| compound | symmetry | case | functional | result |
|---|---|---|---|---|
| VPd₂Au | P4/mmm, no. 123 | uniaxial strain ε = +0.75% along [100] | r²SCAN | calculated band gap 0.00 eV |
| SnGe | P6̄m2, no. 187 | uniaxial ε_[0001] = +1.5%, ε⊥ = 0 | PET-OMat-S (machine-learned potential) | energy relative to the unstrained cell 2.102 meV/atom; uniaxial stress, positive in tension 1.452 GPa |
| Al₃B₂NAs₄ | R3m, no. 160 | lattice parameters set to Ga₃B₂NAs₄ values | r2SCAN+SOC | calculated band gap 0.00 eV |
| Cs₂MoOBr₅ | I4mm, no. 107 | (001)-plane biaxial strain: +3% | HSE | strain normal to the (001) plane -2.777 % |